formula, space group, functional, fraction of the positive contribution to thermal expansion canceled by modes with negative Grüneisen parameters at 300 K (HSE06) [%]
ZnAlSbTe, R3m, first-order quasi-harmonic phonons in HSE06 (with r2SCAN's k-mesh correction), 17
Al2SbP, P-4m2, first-order quasi-harmonic phonons in HSE06 (with r2SCAN's k-mesh correction), 23
CuPt-ordered GaAlAs2, R3m, first-order quasi-harmonic phonons in HSE06 (with r2SCAN's k-mesh correction), 17
ZnInAlTe4, I-4, first-order quasi-harmonic phonons in HSE06 (with r2SCAN's k-mesh correction), 2
Ga2SbP, P-4m2, first-order quasi-harmonic phonons in HSE06 (with r2SCAN's k-mesh correction), 9